1. orthorhombic SrCa₃Zn₂N₄ (#38): DFT-r2SCAN (remark: doubtful: it includes the strain energy of another functional's geometry) ΔH_mix relative to Ca₂ZnN₂ (I4/mmm) and Sr₂ZnN₂ (I4/mmm) 24.23 meV/atom